Simulation summary

Crystal	Space group	System	Method	Smallest nearest-neighbour separation between boron atoms [Å]	Shortest B–Si distance [Å]	Shortest B–Co distance [Å]	Smallest nearest-neighbour separation between silicon atoms [Å]	Shortest Si–Co distance [Å]	Smallest nearest-neighbour separation between cobalt atoms [Å]
CoSi	P213, No. 198	randomly distributed B_Si substitutional defects, 6.2 per 100 lattice sites, or 12% of the Si sites, begun with parallel moments	DFT (PBEsol)	2.54	2.49	2.06	2.59	2.21	2.47